Computed values

When Co3FeSe4 (space group Cm, No. 8) is calculated with r²SCAN+U and HSE06, the highest LO frequency of the IR-active modes is 274 1/cm.

When BaAl2Te4 (space group I422, No. 97) is calculated with r²SCAN and r²SCAN+rVV10, the highest LO frequency of the IR-active modes is 331 1/cm.